{"compound": "amorphous SiO2 with 4.1 OH per nm²", "system": "reaction O-H* + WF6 → O-WF5* + HF (first ligand exchange), 1.45 nm² cell", "method": "rev-vdW-DF2//r2SCAN+rVV10", "remark": "not checked against measurements; one patch of a glass that a learned potential made", "binding energy of the reactant to the surface (negative if bound) [eV]": -0.47, "ΔE_rxn (separated reactants → separated products) [eV]": 0.19, "final-state energy with the by-product desorbed, referenced to the isolated reactants (best site found) [eV]": -0.19, "energy change on going from infinitely separated reactants to surface-bound products, before any desorb [eV]": -0.28, "desorption energy E_des of the gaseous product [eV]": 0.47}